Calculated properties

DFT-r2SCAN run on RbCdIrBrCl₅ [P1] finished: V/N = 30.6 Å³ per atom
HISS run on LiCaYF6 [P3] finished: computed lowest direct bandgap = 11.62 eV, Hill shear modulus = 43.17 GPa, Young's modulus (Voigt–Reuss–Hill average) = 110.7 GPa, elastic stiffness c11 = 119.6 GPa, elastic stiffness c12 = 54.47 GPa, elastic stiffness c13 = 63.35 GPa